First-principles data

GFN1-xTB (tight binding) run on SnSi4CGe4 [R3m] finished: mean atomic volume = 21.3 Å³ per atom
GGA-PBEsol run on MnReS4 (manganese rhenium sulfide) [P2/m, monoclinic] finished: mean atomic volume = 14.5 Å³ per atom
DFT-LDA run on ordered Hf0.75Ti0.25N [Cmmm, orthorhombic], -1% biaxial strain parallel to (100) finished: mean density of states in a window of roughly ±0.2 eV centred on E_F = 0.348 states/eV per atom
PBE0 run on thortveitite-type Ca2As2O7 [C2/m] finished: calculated electronic band gap = 6.13 eV
r2SCAN+D3(BJ) run on Al3B5P8 [P3m1, trigonal] finished: mean density of states in a window of roughly ±0.4 eV centred on E_F = 0.188 states/eV per atom
MS2 run on Tl2Y2S3O [Pm, monoclinic], same cell size and shape as K2Y2S3O finished: m_h* (harmonic average over directions) = 0.467 m0
PBE+D3 run on InBP2 [R3m, rhombohedral], at 3 gigapascals finished: DOS at E_F = 0.100 states/eV per atom
GGA-PBEsol run on AlGe2TaO6 [P4/mmm, tetragonal], at 20 gigapascals finished: change in cell volume = -8.040 %